Computed values

Within DFT-r2SCAN, Y$_3$Pd$_7$Au$_2$ (R$\bar{3}$m, rhombohedral) is found to have an absorption cross section per unit volume of a small sphere in water from 400 to 700 nm of 17 μm²/μm³ and an absorption cross section per unit volume of a small sphere in water from 700 to 1350 nm of 4.5 μm²/μm³. Within DFT-r2SCAN, In$_2$Sn$_2$O$_7$ (Fd$\bar{3}$m, cubic) is found to have a VB1–VB2 splitting of 0.00 eV. YPd$_4$CuAl$_2$ (R$\bar{3}$m, rhombohedral) was studied in DFT-r2SCAN, where its reflectance at 450 nm equals 50 %, its reflectance at 550 nm equals 53 %, its reflectance at 633 nm equals 66 % and its reflectance at 650 nm equals 68 %. Rb3CuF7 (P4/mbm) was studied in DFT-r2SCAN, where its copper electric field gradient (V$_{zz}$) equals 11.2 ×10²¹ V/m², its η of the EFG at Cu equals 0.04, its unsigned quadrupole coupling constant (QCC) of Cu equals 59.6 MHz and its highest NQR transition frequency for Cu equals 29.8 MHz. Within DFT-r2SCAN, ScPt2Sn (Cmcm) is found to have an ε$_2$ at 3 eV excluding the intraband (Drude) term of 13 and an ε$_2$ at 5 eV excluding the intraband (Drude) term of 12. Within DFT-r2SCAN, Nb$_3$Ru (P4/mmm, tetragonal) is found to have a bulk elastic modulus of 215 GPa. Mg3GaSn2 (Cmmm) was studied in DFT-r2SCAN, where its bandwidth of hyperbolic dispersion equals 0.00 eV and its average interband contribution to Im(ε) in the 800–2500 nm range equals 49. Within DFT-r2SCAN, Pt4In (I4/m) is found to have a real part of the relative permittivity at 633 nm of -10 and an imaginary dielectric function ε$_2$(633 nm) of 28.